Computed values

## cadmium vanadium oxide (CdV<sub>2</sub>O<sub>6</sub>) (No. 162)
PBEsol results
E<sub>form</sub>: -2.08 eV per atom

## intermetallic NiAg<sub>2</sub>CuIn<sub>2</sub> (No. 156)
LDA results
DOS near E<sub>F</sub> (about ±0.2 eV): 0.327 states/eV per atom

## TiSi<sub>2</sub>O<sub>6</sub> (No. 5)
GW (G0W0 from PBEsol) results
calculated bandgap energy: 7.34 eV

## K<sub>3</sub>BAs<sub>2</sub> (No. 15)
rSCAN results
hole effective mass (harmonic mean over directions): 1.005 mₑ